{"formula": "WAs", "sg": "I41md", "case": "(110) surface, 3.5 Å film", "xc": "PET-OMAD-S (machine-learned potential)", "E_surf [J m⁻²]": 1.5}
{"formula": "YLuAsBi", "sg": "R3m", "case": "(11-20) surface, 8.4 Å film", "xc": "PBEsol", "remark": "doubtful: it includes the strain energy of another functional's geometry", "E_surf [J m⁻²]": 1.2}
{"formula": "rutile RhO2 (110)", "case": "d_slab = 6.3 Å", "xc": "r2SCAN+rVV10", "remark": "doubtful: it includes the strain energy of another functional's geometry", "E_surf [J m⁻²]": 1.7}
{"formula": "scheelite ZrGeO4 (001)", "case": "d_slab = 8.0 Å", "xc": "optB88-vdW", "remark": "doubtful: it includes the strain energy of another functional's geometry", "E_surf [J m⁻²]": 1.3}
{"formula": "tetragonal TiV4Si3 (101)", "sg": "I4/mcm, tetragonal", "case": "d_slab = 8.5 Å", "xc": "LDA", "remark": "doubtful: it includes the strain energy of another functional's geometry", "E_surf [J m⁻²]": 2.4}
{"formula": "rhombohedral LiVOS (11-20)", "sg": "R3m, rhombohedral", "case": "d_slab = 5.9 Å", "xc": "PBEsol", "remark": "doubtful: the cells may differ in a second way, such as a distortion that only some of them made, so their differences needn't come from the stated change", "E_surf [J m⁻²]": 0.5}
{"formula": "rhombohedral MoRe (10-10)", "sg": "R-3m, rhombohedral", "case": "d_slab = 5.6 Å", "xc": "PBE", "E_surf [J m⁻²]": 2.9}
{"formula": "triclinic MgSi (010)", "sg": "P-1, triclinic", "case": "d_slab = 11.5 Å", "xc": "RPBE", "remark": "doubtful: it includes the strain energy of another functional's geometry", "E_surf [J m⁻²]": 0.7}
{"formula": "rhombohedral Zn2Ti3O8 (0001)", "sg": "R-3m, rhombohedral", "case": "d_slab = 14.1 Å", "xc": "SevenNet-0 (machine-learned potential)", "E_surf [J m⁻²]": 0.3}
{"formula": "hexagonal Mo3InSe3 (0001)", "sg": "P6_3/m, hexagonal", "case": "d_slab = 4.5 Å", "xc": "LDA", "E_surf [J m⁻²]": 1.1}
{"formula": "trigonal TaNb2C3 (10-10)", "sg": "P-3m1, trigonal", "case": "d_slab = 5.4 Å", "xc": "PBEsol", "E_surf [J m⁻²]": 3.5}
{"formula": "HgCd2ZnO4", "sg": "P3m1", "case": "(11-20) surface, 5.2 Å film", "xc": "PBEsol", "E_surf [J m⁻²]": 0.6}